tin molybdenum oxide SnMoO4 (space group I4_1md), (110) facet, 4.7 Å thick layer by HSE06 (remark: not the ground state; doubtful: it includes the strain energy of another functional's geometry) → surface energy 0.54 J/m2
bowieite (Rh2S3), (010) facet, 8.9 Å thick layer by HISS (remark: doubtful: it includes the strain energy of another functional's geometry) → surface energy 1.43 J/m2
Nb-Pt-Cu compound Nb5Pt4Cu (space group P4/mmm), (110) facet, 5.9 Å thick layer by HSE06 (remark: doubtful: it includes the strain energy of another functional's geometry) → surface energy 2.50 J/m2
hafnium germanide HfGe2 (space group P6_222), (0001) facet, 21.0 Å thick layer by HSE06 (remark: doubtful: it includes the strain energy of another functional's geometry) → surface energy 1.75 J/m2
Ti-Pt-Zn compound Ti5PtZn2 (space group I4/mmm), (100) facet, 9.5 Å thick layer by PBEsol → surface energy 1.99 J/m2
CdCs2GeTe4 (space group I-42m), (100) facet, 13.5 Å thick layer by r2SCAN+D3(BJ) → surface energy 0.28 J/m2
Sc-Ag-Al compound Sc2Ag2Al (space group Cmmm), (110) facet, 4.2 Å thick layer by r²SCAN → surface energy 1.32 J/m2
IrCu3 (space group P63/mmc), (10-10) surface, 13.4 Å film by SevenNet-l3i5 (machine-learned potential) → surface energy 1.54 J/m2